First-principles data

C2 Nb2 Zr1 (Immm)
functional: DFT-r2SCAN
formation energy per atom: -0.74 eV atom⁻¹

Ba12In3O4 (Im-3)
functional: r²SCAN+rVV10
formation energy per atom: -1.41 eV atom⁻¹